## OH-terminated α-cristobalite SiO2(101) with 4.9 single Si-OH groups per nm², band of the bend of OH bonded to Si (mixed with the Si-O stretch of OH bonded to Si; motion of the slab's own bonds; one mode per cell) at the reacting site before the step O-H* + HfCp(NMe2)3 → O-Hf(NMe2)3* + CpH, slab model with a cell area of 1.6 nm²
r²SCAN+rVV10 results
remark: such values missed their lab check in r2SCAN+rVV10
harmonic wavenumber: 983 cm-1